Simulation summary

formula	symmetry	case	method	electron work function [eV]
BaPdIn	P213	(110) surface plane, film 10.1 angstroms in thickness	HSE06 hybrid DFT	2.46
Ag5In2Sn2	P-1	(010) surface, 20.3 Å film	HSE06 hybrid DFT	4.04
HfPtPd2	I4/mmm	(100) surface, 9.9 Å film	HSE12s	4.26
V8Ir	I4/mmm	(100) surface plane, film 4.4 angstroms in thickness	r²SCAN+SOC	3.73